First-principles data

## Fe5Sn (space group Cmmm, #65)
r²SCAN results
remark: without LO-TO splitting
maximum zone-center phonon frequency (no LO-TO splitting): 302 cm-1